compound, symmetry, system, functional, remark, specific surface energy [J m-2]
monoclinic KNaCu₆S₄(201̄), #12, -, r2SCAN+rVV10, -, 0.66
rhombohedral Ba₃Pd₂Cu₂(0001), #166, -, r2SCAN+rVV10, -, 0.26
Na2HfF6, P-3m1, (11-21) surface, DFT-r2SCAN, -, 0.05
zinc-blende ZnPo(110), -, -, r2SCAN+rVV10, -, 0.36
rhombohedral BaSrTi₂O₆(112̄0), #160, -, r2SCAN+rVV10, may be polar, 3.84
hexagonal La₅Si₃O₁₃(101̄0), #176, -, DFT-r2SCAN, -, 0.53
tetragonal Cu₄AlS₅(120), #82, -, DFT-r2SCAN, -, 0.60
tetragonal MnGeN₂(111), #122, -, DFT-r2SCAN, may be polar, 1.91
hexagonal BaLa₃LuSi₃O₁₃(101̄0), #173, -, DFT-r2SCAN, -, 1.35
trigonal Cs₂WO₃S(112̄0), #147, -, DFT-r2SCAN, perhaps lowered by a distortion, 0.12
TaNbN2, P-6m2, (10-12) surface, DFT-r2SCAN, -, 3.19
orthorhombic SrLaRu₂O₆(211), #31, -, DFT-r2SCAN, -, 1.37